Simulation summary

We ran r2SCAN on the (C_O + Y_Hf) complex in monoclinic HfO2 (lowest-energy configuration for each charge state) (remark: the supercell may bias an open shell's anisotropy; not checked against measurements) and found that its strain derivative of the defect formation energy, dE_f/dε, for biaxial tension in the (001) plane, q = +2, EF at the VBM is -177 meV/% and its strain coefficient of the formation energy for uniaxial stress along [100], tension positive, charge state q = +2, EF = VBM is -25 meV/%.
When Ca on Sn's site in rutile SnO2 (P42/mnm) (in its lowest form at each charge) is calculated with DD-r²SCAN (remark: the supercell may bias an open shell's anisotropy; not checked against measurements), the slope of the defect formation energy versus biaxial strain in the (001) plane (tensile positive) for charge state 0 is -222 meV/% and the slope of defect formation energy vs. axial tensile strain, uniaxial stress in the [100] direction, q = 0 is -44 meV/%.
We ran r2SCAN on C on O's site next to Ga on Al's site in alpha-Al2O3 (R-3c) (in its lowest form at each charge) (remark: the supercell may bias an open shell's anisotropy; not checked against measurements) and found that its slope of the defect formation energy versus biaxial strain in the (001) plane (tensile positive) for charge state 0 is -173 meV/%, its strain derivative of the defect formation energy for uniaxial stress along [100] (tensile strain positive), charge state 0, minimum over defect orientations is -79 meV/% and its strain derivative of the defect formation energy for uniaxial stress along [100] (tensile strain positive), charge state 0, maximum over defect orientations is -41 meV/%.
We ran r2SCAN on the (Nb_Zr + Vac_Zr) complex in monoclinic ZrO2 (P21/c, #14) (lowest-energy configuration for each charge state) (remark: the supercell may bias an open shell's anisotropy; not checked against measurements) and found that its strain derivative of the defect formation energy, dE_f/dε, for biaxial tension in the (001) plane, q = -4, EF at the VBM is -232 meV/% and its strain coefficient of the formation energy for uniaxial stress along [100], tension positive, charge state q = -4, EF = VBM is -182 meV/%.
We ran HSE06 on the (Mg_Si + Na_i) complex in low quartz (SiO2) (lowest-energy configuration for each charge state) (remark: the supercell may bias an open shell's anisotropy; depends on the cell's size; not checked against measurements) and found that its slope of the defect formation energy versus biaxial strain in the (001) plane (tensile positive) for charge state 0 is -165 meV/%, its strain derivative of the defect formation energy for uniaxial stress along [100] (tensile strain positive), charge state 0, minimum over defect orientations is -134 meV/% and its strain derivative of the defect formation energy for uniaxial stress along [100] (tensile strain positive), charge state 0, maximum over defect orientations is -37 meV/%.